Calculations on the aqueous [Ru(CH<sub>3</sub>S)(H<sub>2</sub>O)<sub>5</sub>]²⁺ ion (octahedral, doublet, ligand bound by 1 thiol S; ligand, in any protonation state: methanethiolate) with ωB97M-V/SMD//B3LYP-D4 with no outer waters yield a Wiberg bond order from Ru to the ligand's thiol S of 1.16, a lowest Wiberg bond order from Ru to water of 0.20 and a highest Wiberg bond order from Ru to water of 0.33.